DFT results

- Zr8N5 [C2/m, #12], (1 1 1) surface: r²SCAN work function 3.17 eV
- BaMg2(PO4)2 [P-3, #147]: r²SCAN volume 15.3 Å³/atom
- HfNb2C2 [Immm]: r2SCAN+rVV10 density 9.35 g/cm³, energy above competing phases 50 meV/atom, cohesive energy 7.89 eV/atom, states at Fermi level 0.27 per eV per atom
- Ge23RuO48 [C2, #5]: r2SCANh net moment 0.00 μB/atom
- LiCd2InS4 [I-42m, #121]: HSE net moment 0.00 μB/atom
- Cr2GaN [P63/mmc]: r²SCAN density 6.70 g/cm³, energy above competing phases 33 meV/atom, cohesive energy 4.11 eV/atom, states at Fermi level 0.48 per eV per atom; vs measured: density = 6.82 g/cm³ (theoretical density from lattice parameters)
- HfZr3N2 [Amm2, #38]: r²SCAN mean surface energy of the equilibrium shape 2.10 J/m², flatness of the equilibrium shape 1.001, elongation of the equilibrium shape 1.05, sphericity of the equilibrium shape 0.94, formation energy of a 5 nm particle -1.107 eV per atom
- RuPb [P2_13, #198]: r²SCAN (remark: the magnetic order is undecided) net moment 0.06 μB/atom
- CdBe4Te5 [I-4], (120) surface: r2SCAN+rVV10 ionization energy 5.55 eV
- Hf2Rh3In2 [R3m], (11-20) surface: r²SCAN work function 4.25 eV
- SmGaTe2 [P21/m]: the study of doping limits (r2SCAN+rVV10, against HSE06's band edges) n-type doping limit below the conduction-band bottom 0.47 eV, p-type doping limit above the valence-band top -0.13 eV, lower doping limit -0.13 eV
- AgIn2AsS2 [I-4m2, #119]: r²SCAN volume 25.9 Å³/atom
- ThOs2SiC [Cmcm, #63], (0 0 1) surface: r2SCAN+rVV10 work function 3.20 eV
- HgCd4Te5 [R3m, #160], Ag_i: r2SCAN+rVV10 (remark: may include the filling of a band) binding energy of one added Ag atom -1.30 eV
- TaMoN [P4/nmm, #129]: revTPSS net moment 0.00 μB/atom
- SrAu2Sn2 [P4/nmm, #129], face: (0 0 1): r²SCAN surface energy of the lowest termination of (001) 0.56 J/m², work function of the lowest termination of (001) 4.54 eV
- CuHg2AlS4 [I-4, #82]: r²SCAN energy of formation -0.59 eV/atom
- CaZrMo(PO4)3 [R3c]: r2SCAN+U volume 14.0 Å³/atom
- ilmenite-type ZnGeO3: r²SCAN bulk modulus 196 GPa
- CeGeSi [I4_1md, #109], (1 0 5) surface: RPBE adsorption energy of H by RPBE -0.05 eV
- CuMnVO4 [Cmcm]: r2SCAN+U bulk modulus 122 GPa
- BiTiRuO6 [P312, #149], neutral V_O, at the O-rich extreme: r²SCAN defect formation energy 3.01 eV
- CuCd2GaTe4 [I-42m]: HSE energy of formation -0.49 eV/atom
- CaB2C6 [Fmm2, #42]: HSE volume 11.4 Å³/atom
- Sr2ErMoO6 [P2_1/c, #14]: r²SCAN (remark: 4f moments left out; the magnetic order is undecided) net moment 0.10 μB/atom
- BaPt2SnBi [P4/nmm, #129]: r²SCAN net moment 0.00 μB/atom
- Ta2Nb3C4F [C2/m, #12], spin polarisation off: r²SCAN energy of formation -0.84 eV/atom
- hexagonal delafossite CuScO2: r²SCAN density 4.59 g/cm³, energy above competing phases 12 meV/atom, cohesive energy 5.99 eV/atom
- TiNbB4 [P6/mmm]: RPA on RPBE's orbitals, for r2SCAN+rVV10's lowest face surface energy by the RPA 2.82 J/m²
- Ru5Ir4 [I4/mmm, #139]: r²SCAN shear modulus 239 GPa, Young's modulus 586 GPa
- Pb3TiO5 [P2_1, #4]: HSE net moment 0.00 μB/atom
- sulvanite Cu3NbTe4, (1 0 0) surface: r²SCAN surface energy 0.41 J/m2